DFT results

an optimally tuned hybrid (PBE-based) run on tetragonal thallium gallium selenide (TlGaSe₂) [#140] finished: tuned short-range exact-exchange mixing parameter = 27.1 %, mean-square spread of the Wannier orbital chosen for optimal tuning = 3.36 Å²
an optimally tuned hybrid (PBE-based) run on chalcopyrite AgAlTe₂ finished: tuned short-range exact-exchange mixing parameter = 34.5 %, mean-square spread of the Wannier orbital chosen for optimal tuning = 3.11 Å²
an optimally tuned hybrid (PBE-based) run on rhombohedral lithium silver fluoride (LiAgF₂) [#166] finished: tuned short-range exact-exchange mixing parameter = 34.1 %, mean-square spread of the Wannier orbital chosen for optimal tuning = 0.93 Å²
an optimally tuned hybrid (PBE-based) run on cubic indium titanium oxide (In₂Ti₂O₇) [#227] finished: tuned short-range exact-exchange mixing parameter = 21.1 %, mean-square spread of the Wannier orbital chosen for optimal tuning = 1.28 Å²
an optimally tuned hybrid (PBE-based) run on 1T-HfSe2 [P-3m1] finished: tuned short-range exact-exchange mixing parameter = 30.5 %, mean-square spread of the Wannier orbital chosen for optimal tuning = 2.66 Å²
an optimally tuned hybrid (PBE-based) run on orthorhombic lithium bismuth oxide (LiBiO₃) [#56] finished: tuned short-range exact-exchange mixing parameter = 19.1 %, mean-square spread of the Wannier orbital chosen for optimal tuning = 0.90 Å²
an optimally tuned hybrid (PBE-based) run on monoclinic bismuth scandium selenide (BiScSe₃) [#11] finished: tuned short-range exact-exchange mixing parameter = 31.4 %, mean-square spread of the Wannier orbital chosen for optimal tuning = 2.47 Å²
an optimally tuned hybrid (PBE-based) run on rhombohedral barium lanthanum oxide (Ba₃La₄O₉) [#146] finished: tuned short-range exact-exchange mixing parameter = 23.4 %, mean-square spread of the Wannier orbital chosen for optimal tuning = 1.70 Å²
an optimally tuned hybrid (PBE-based) run on tetragonal Mg₂Cd₂Te₃Se [#115] finished: tuned short-range exact-exchange mixing parameter = 40.5 %, mean-square spread of the Wannier orbital chosen for optimal tuning = 2.87 Å²
an optimally tuned hybrid (PBE-based) run on trigonal magnesium zinc arsenide (Mg₂ZnAs₂) [#156] finished: tuned short-range exact-exchange mixing parameter = 27.5 %, mean-square spread of the Wannier orbital chosen for optimal tuning = 3.49 Å²
an optimally tuned hybrid (PBE-based) run on LiSrBS3 [Pnma] finished: tuned short-range exact-exchange mixing parameter = 35.9 %, mean-square spread of the Wannier orbital chosen for optimal tuning = 5.12 Å²
an optimally tuned hybrid (PBE-based) run on LaAsOS2 [P21/c] finished: tuned short-range exact-exchange mixing parameter = 29.3 %, mean-square spread of the Wannier orbital chosen for optimal tuning = 2.22 Å²
an optimally tuned hybrid (PBE-based) run on Ruddlesden-Popper Ba₂ZrO₄ [#139] finished: tuned short-range exact-exchange mixing parameter = 23.4 %, mean-square spread of the Wannier orbital chosen for optimal tuning = 1.64 Å²
an optimally tuned hybrid (PBE-based) run on wurtz-stannite Cu₂ZnSiS₄ finished: tuned short-range exact-exchange mixing parameter = 25.4 %, mean-square spread of the Wannier orbital chosen for optimal tuning = 3.82 Å²
an optimally tuned hybrid (PBE-based) run on monoclinic yttrium phosphide (YP₅) [#11] finished: tuned short-range exact-exchange mixing parameter = 18.0 %, mean-square spread of the Wannier orbital chosen for optimal tuning = 2.34 Å²
an optimally tuned hybrid (PBE-based) run on wurtzite-stannite Cu₂ZnGeS₄ finished: tuned short-range exact-exchange mixing parameter = 24.3 %, mean-square spread of the Wannier orbital chosen for optimal tuning = 4.06 Å²